Compound & Case & Method & Remark & Result \\
\hline
reaction Mo((CH3)3CN)2Cl2* + Zn* → Mo((CH3)3CN)2Cl* + ZnCl* on Mo(110) & - & harmonic transition-state theory on optB88-vdW//rev-vdW-DF2 & the same calculation in rev-vdW-DF2 missed its lab check on barriers & log10 of the forward rate constant in s⁻¹ at 200 °C, per site at unit coverages 8.2; log10 of the forward rate constant in s⁻¹ at 300 °C, per site at unit coverages 9.1; log10 of the forward rate constant in s⁻¹ at 400 °C, per site at unit coverages 9.8; 300 °C reverse rate constant per site at unit coverages, log10(k/s⁻¹) 12.7 \\
reaction Ru(C6H6)(chd)* → Ru(C6H6)* + chd* on Ru(0001) precovered with 10.1 H per nm² & 1.59 nm² cell, chd: 1,3-cyclohexadiene & harmonic transition-state theory on RPBE//rev-vdW-DF2 & the search may have missed a lower arrangement of the layer; only an estimate, as no saddle converged; may be too fast, as any rise to the separated fragments isn't counted; the reactant is unbound in this method, so this means little & 200 °C forward rate constant, log10(k/s⁻¹) -43.4; 300 °C forward rate constant, log10(k/s⁻¹) -33.3; 400 °C forward rate constant, log10(k/s⁻¹) -26.3 \\